- a 5-atom Bi cluster on bare α-Al2O3(0001), unreacted with the surface: r2SCAN+rVV10 (remark: this method missed its lab check; the flat form isn't level) energy of the heaped or upright form less the flat-lying form -0.04 eV
- 3-atom Pt cluster on the bare TiN(100) surface, unreacted adsorbed state: RPBE (remark: the same calculation in r2SCAN+rVV10 missed its lab check) energy of the heaped or upright form less the flat-lying form -0.02 eV
- a 4-atom Mo cluster on bare rutile TiO2(110), unreacted with the surface: r2SCAN+rVV10 (remark: this method missed its lab check; depends on the slab's thickness) energy of the heaped or upright form less the flat-lying form 0.54 eV
- 6-atom Pt cluster on the bare TaC(100) surface, unreacted adsorbed state: r2SCAN+rVV10 (remark: this method missed its lab check) energy of the heaped or upright form less the flat-lying form -0.22 eV
- a 2-atom Mo cluster on bare RuO2(110), unreacted with the surface: PBEsol (remark: the same calculation in r2SCAN+rVV10 missed its lab check; a much lower form may have been missed; rests on an intact structure that is metastable against reacting with the surface; the slab's magnetism may be an artefact) energy of the heaped or upright form less the flat-lying form 3.26 eV
- W ad-cluster of 5 atoms on Ag(111), unreacted adsorbed state: r2SCAN+rVV10 (remark: this method missed its lab check; rests on an intact structure that is metastable against reacting with the surface) energy of the heaped or upright form less the flat-lying form -1.58 eV
- Ir ad-cluster of 6 atoms on W(110), unreacted adsorbed state: RPBE (remark: the same calculation in r2SCAN+rVV10 missed its lab check) energy of the heaped or upright form less the flat-lying form 3.41 eV
- rhodium cluster (n = 5) on a monolayer MoTe2 support, unreacted adsorbed state: rev-vdW-DF2 (remark: the same calculation in r2SCAN+rVV10 missed its lab check; the flat form isn't level) energy of the heaped or upright form less the flat-lying form -0.58 eV
- a 2-atom Au cluster on bare WC(0001), ending in W, unreacted with the surface: PBEsol (remark: the same calculation in r2SCAN+rVV10 missed its lab check) energy of the heaped or upright form less the flat-lying form 1.80 eV
- a 5-atom Al cluster on a free monolayer of MoS2, with one top S in 16 missing, unreacted with the surface: r2SCAN+rVV10 (remark: this method missed its lab check; the flat form isn't level) energy of the heaped or upright form less the flat-lying form -0.16 eV
- Al_3 adsorbed on F-covered α-cristobalite SiO2(101) (4.9 F/nm²), unreacted adsorbed state: PBEsol (remark: the same calculation in r2SCAN+rVV10 missed its lab check; rests on an intact structure that is metastable against reacting with the surface) energy of the heaped or upright form less the flat-lying form 0.07 eV
- 6-atom Mo cluster on the bare GaN(10-10) surface, unreacted adsorbed state: PBEsol (remark: the same calculation in r2SCAN+rVV10 missed its lab check; a larger cell may hold a lower, longer shape; the program warned about an electronic state; the flat form isn't level) energy of the heaped or upright form less the flat-lying form 0.30 eV
- 4-atom In cluster on the bare MgO(100) surface, unreacted adsorbed state: PBEsol (remark: the same calculation in r2SCAN+rVV10 missed its lab check) energy of the heaped or upright form less the flat-lying form 0.98 eV
- cluster of 2 Au atoms on the clean β-Si3N4(0001) surface, unreacted adsorbed state: r2SCAN+rVV10 (remark: this method missed its lab check; the surface is metastable, as it has a lower form; the flat form isn't level) energy of the heaped or upright form less the flat-lying form 0.82 eV
- a 3-atom Co cluster on bare Si(100), with buckled dimers (p(2×2)), unreacted with the surface: r2SCAN+rVV10 (remark: this method missed its lab check; an atom lies within the surface; rests on an intact structure that is metastable against reacting with the surface; the flat form isn't level) energy of the heaped or upright form less the flat-lying form -0.23 eV
- Au ad-cluster of 5 atoms on Ti(0001), unreacted adsorbed state: RPBE (remark: the same calculation in r2SCAN+rVV10 missed its lab check; the slab's magnetism may be an artefact) energy of the heaped or upright form less the flat-lying form 1.45 eV